CsScAu2Sb2 in No. 194 by r2SCAN => B_0 45 GPa
Cu2Au2O3 in No. 141 by r2SCAN => B_0 137 GPa
Th2Hf3 in No. 57 by r2SCAN => B_0 75 GPa
Ca3Sn2O7 in No. 62 by r2SCAN => B_0 146 GPa